Computed values

Y5As3 [#162], Pb substituting for As (Pb_{As}), 1 out of 18 by HSE06 => substitution energy 1.78 eV